Task: estimate the r²SCAN result for Cd2 Mg2 Se1 Te3 (Fmm2).
Answer: average electron effective mass 0.16 m_e